Compound & System & Method & Remark & Result \\
\hline
free-standing (100) slab of tetragonal (P42/nmc) HfO$_{2}$ with 8 cation layers & indexed with a = 3.6 Å, b = 3.6 Å, c = 5.2 Å, 1 × (O → 2 F) per 37 Å² surface cell on each side & r²SCAN+rVV10 & not checked against measurements; it may have no barrier to the lower form; only metastable & surface stress f$_{xx}$ (x along the 5.16 Å cell edge, tensile > 0) -0.40 N/m; surface stress ⊥ 5.16 Å cell edge (+ tensile, − compressive) 2.20 N/m \\
slab model of the antipolar orthorhombic Pbca Hf$_{0.5}$Zr$_{0.5}$O$_{2}$ (001) surface (free-standing, 6 cation layers) & uncapped, strained -1.5% along both in-plane axes, Hf and Zr each occupying every other cation plane, face indexed on a 10.0 × 5.2 × 5.1 Å lattice & r²SCAN+rVV10 & not checked against measurements; it may have no barrier to the lower form; only metastable & surface stress f$_{xx}$ (x along the 5.16 Å cell edge, tensile > 0) -0.69 N/m; surface stress ⊥ 5.16 Å cell edge (+ tensile, − compressive) 2.29 N/m; absolute off-diagonal component of the surface stress tensor, with one axis along the 5.16 Å cell edge 0.01 N/m \\